Computed values

Compound & System & Functional & Remark & Bader charge of C (ground state) [e] & Bader charge of C (with the core hole, counting its charge) [e] & Adsorbate's gain of Bader electrons with the core hole (which overstates the charge transfer) \\
\hline
non-crystalline SiO2 carrying 4.1 OH per nm² of surface & C atom (in C3H7Cl2Si; bonded to 2 H and 2 C) of the adsorbed product of the step O-H* + Si(nPr)Cl3 → O-Si(nPr)Cl2* + HCl, adsorption density 0.69 nm⁻² & r2SCAN on r2SCAN+rVV10 geometries & one small patch, and a learned potential made the glass; the surface is metastable, as it has a lower form; the product may have lower forms & 0.12 & -1.06 & 0.05 \\